Simulation summary

1. WF<sub>3</sub> in Pm-3m, No. 221: PBE0 theoretical energy gap 4.16 eV
2. LuHBr<sub>2</sub> in Immm, No. 71: r²SCAN+rVV10 enthalpy of formation -1.50 eV per atom